DFT results

r2SCAN predicts that TlGe₃SbTe₅ [Cm, monoclinic] has a lattice parameter along the a axis of 7.417 Å, a lattice parameter b of 4.280 Å and a lattice parameter c of 19.21 Å. PBEsol gives a (100)-oriented film of HfTa₂Al₂ (film thickness ~11 Å, plane indexed on the ordered lattice) a lattice parameter along the a axis of 3.411 Å, a lattice parameter b of 7.133 Å, a mean distance to the closest neighbouring atom of 2.643 Å and a thickness t measured between outermost atomic centres of 9.205 Å. r2SCAN predicts that a Sb substitutional on Bi in RbMgBi [P4/nmm, tetragonal] (on 1 of 8 sublattice sites) has a lattice parameter along the a axis of 4.965 Å, a lattice parameter c of 8.704 Å, an average distance from the dopant site to its 4 nearest neighbors of 2.945 Å and a relative variation of the volume per atom of -0.662 %. r2SCAN gives Ag substituting for Rh (next to 12 Nb and 2 Rh) in Nb13Rh3 [Amm2] (1 in 6) a lattice parameter along the a axis of 6.566 Å, a lattice parameter b of 9.228 Å, a lattice parameter c of 9.123 Å, an average distance from the dopant site to its 14 nearest neighbors of 3.033 Å and a relative variation of the volume per atom of 0.636 %. r2SCAN predicts that Na substituting for Ba in BaScCuTe3 [Cmcm] (1 in 6) has a lattice parameter along the a axis of 4.283 Å, a lattice parameter b of 14.91 Å, a lattice parameter c of 11.01 Å, an average distance from the dopant site to its 10 nearest neighbors of 3.603 Å and a relative variation of the volume per atom of -0.982 %. r2SCAN predicts that Br substituting for S in Zn5SSe3Te [R3m] (1 in 4) has a lattice parameter along the a axis of 4.079 Å, a lattice parameter c of 49.51 Å, an average distance from the dopant site to its 4 nearest neighbors of 2.729 Å and a relative variation of the volume per atom of 2.461 %. r2SCAN predicts that BaMg₆Al₂ [P4/mmm, tetragonal] has a lattice parameter along the a axis of 4.822 Å and a lattice parameter c of 9.739 Å. PBEsol gives a Pd substitutional on Au (5-fold site) in BaAu₂GaAl [Cmme, orthorhombic] (on 1 of 12 sublattice sites) a lattice parameter along the a axis of 6.553 Å, a lattice parameter b of 6.518 Å, a lattice parameter c of 10.32 Å, an average distance from the dopant site to its 5 nearest neighbors of 2.571 Å and a relative variation of the volume per atom of -0.457 %. PBEsol gives an As substitutional on S in In₂S₂Te [I4₁md, tetragonal] (on 1 of 12 sublattice sites) a lattice parameter along the a axis of 7.505 Å, a lattice parameter c of 11.08 Å, an average distance from the dopant site to its 3 nearest neighbors of 2.624 Å and a relative variation of the volume per atom of 0.260 %. r2SCAN gives Ga8P7As [Cm] a lattice parameter along the a axis of 16.88 Å, a lattice parameter b of 3.874 Å and a lattice parameter c of 12.85 Å. r2SCAN predicts that a Sc substitutional on Hf in HfPtNiZn [I4̄m2, tetragonal] (on 1 of 8 sublattice sites) has a lattice parameter along the a axis of 3.964 Å, a lattice parameter c of 7.530 Å, an average distance from the dopant site to its 12 nearest neighbors of 2.759 Å and a relative variation of the volume per atom of -0.309 %. r2SCAN predicts that V₂NiAu [P4/mmm, tetragonal] has a lattice parameter along the a axis of 3.639 Å and a lattice parameter c of 4.015 Å.